[HSE06 ΔSCF on r2SCAN+rVV10 geometries] SiO2 (amorphous, 4.1 surface OH per nm²), C atom (in C5H13O2Si; bonded to 2 H and 2 C) of the adsorbed product of the step O-H* + Si(nPr)(OMe)3 → O-Si(nPr)(OMe)2* + MeOH, surface coverage 0.69 nm⁻² (remark: not checked against measurements; one small patch, and a learned potential made the glass; the surface is metastable, as it has a lower form; the product may have lower forms): core-level C 1s binding-energy shift (relative to C bonded to 2 H and 2 C in gaseous Si(nPr)(OMe)3) = 0.29 eV